DFT results

Nb<sub>3</sub>TiN<sub>3</sub> (Immm, #71) / HSE06 / DOS near E<sub>F</sub> (about ±0.2 eV) 0.347 states/eV per atom
Sc<sub>2</sub>RuCu (Fm-3m, #225) / rSCAN / DOS near E<sub>F</sub> (about ±0.2 eV) 0.535 states/eV per atom / average Fermi velocity 5.655 10⁵ m/s
ordered NiWSi<sub>1.5</sub>Ge<sub>0.5</sub> (P4mm, #99) / GAM / DOS near E<sub>F</sub> (about ±0.2 eV) 0.723 states/eV per atom
ordered Tl<sub>2</sub>Se<sub>2.5</sub>Te<sub>0.5</sub> (I4/m, #87), at 0.5 GPa / HSE06 / DOS near E<sub>F</sub> (about ±0.2 eV) 0.380 states/eV per atom
LaIrSbO6 (P312) / TM / DOS near E<sub>F</sub> (about ±0.2 eV) 0.526 states/eV per atom / spin polarization near E<sub>F</sub> -92.92 % / maximum local spin moment 0.641 μB
Cr<sub>3</sub>Ge (Pm-3n, #223), -1.5% (111) biaxial strain / r²SCAN (remark: doubtful: the average over energy may be far from the value at the Fermi level itself, and can even change the other way) / DOS near E<sub>F</sub> (about ±0.2 eV) 0.701 states/eV per atom
UAuAs2 (P4/nmm) / SCAN+rVV10 / DOS near E<sub>F</sub> (about ±0.2 eV) 1.865 states/eV per atom / spin polarization near E<sub>F</sub> 88.75 % / maximum local spin moment 2.166 μB
La<sub>2</sub>Cu<sub>3</sub>Al<sub>4</sub>Ge (P-4m2, #115), constrained to the La<sub>2</sub>Au<sub>3</sub>Al<sub>4</sub>Ge lattice / PBEsol / DOS near E<sub>F</sub> (about ±0.2 eV) 0.438 states/eV per atom